First-principles data

interstitial H in amorphous In-W-Zn-O with an In:W:Zn atomic ratio of 3:1:2, 155-atom sample no. 5
functional: DD-PBE0
remark: a learned potential made the glass; not checked against measurements
conduction band minimum minus the (+1/-1) transition level from the lowest formation energy over sites in each charge state (only the hydride included for -1): 0.05 eV
EC − ε(+1/-1) with each charge state at its lowest-energy site: 0.79 eV

self-trapped holes (a peroxide at charge +2) in amorphous InGaZnO4 of low density (5.53 g/cm³), on atoms within a few Å of an O site at the top of the valence band, originally bonded to Ga at 1.95 Å, Zn at 1.97 Å, Zn at 2.04 Å, Zn at 2.08 Å
functional: DD-PBE0
remark: a learned potential made the glass; not checked against measurements, and a related check on crystals missed; a single hole may be bound too weakly; one site in one model; includes a lasting rearrangement of the glass; a lower form of another sort isn't counted
(2+/1+) defect level below the bottom of the conduction band: 0.92 eV
(1+/0) defect level below the bottom of the conduction band: 2.64 eV
(2+/1+) defect level above the top of the valence band: 2.57 eV
(1+/0) defect level above the top of the valence band: 0.85 eV